Simulation summary

According to r2SCAN meta-GGA, YCd2In (P4/mmm) has a ΔH_f of -0.4 eV atom⁻¹. At the HSE06+D3 level, HgHCO3 (P21/c) shows a cell volume per atom of 13 Å^3/atom. According to HSE06 hybrid DFT, Si3H (#164) has a calculated energy gap of 1.4 eV. According to r2SCAN meta-GGA, Ti2GeO6 (#12) has a theoretical density of 4.63 g/cc, an energy relative to the most stable decomposition products of 44 meV per atom and a cohesive energy of 6.15 eV atom⁻¹. According to r2SCAN meta-GGA, PtSnTe (P213) has a cell volume per atom of 23 Å^3/atom. At the r2SCAN meta-GGA level, palladium cadmium selenide (Pd5CdSe) (#123) shows a spectral width of the hyperbolic region of 0.00 eV, a C* (CIE L*C*h) of 3, a CIELAB lightness of 81, an a* of 1, a colour coordinate b* of 2 and a lowest plasma energy ħω_p over all polarisations of 3.02 eV. According to PBEsol, at 300 K with vibrations, HgTl3Bi (R3m) has a finite-temperature volume V at 300 K (DFT-PBEsol, vibrations included) of 29.23 Å^3/atom. Experiment gives AuAl2 (Fm-3m) a formation enthalpy of -30.2 kcal/mol, or -0.437 eV/atom (298 K). At the DFT-LDA level, fluorite-type AuAl2 shows a ΔH_f of -0.5 eV atom⁻¹. At the r2SCAN meta-GGA level, intermetallic Y5NiPb3 (#193) shows a calculated energy gap of 0.0 eV. According to PBEsol, at 300 K with vibrations, K4BaP2 (R3m) has a finite-temperature volume V at 300 K (DFT-PBEsol, vibrations included) of 33.91 Å^3/atom. According to r²SCAN+rVV10, strontium gold cadmium oxide (Sr2Au6Cd5O2) (#139) (without spin polarization) has a ΔH_f of -0.9 eV atom⁻¹. According to r2SCAN meta-GGA, ThCuAsO (#129) has a calculated energy gap of 0.0 eV.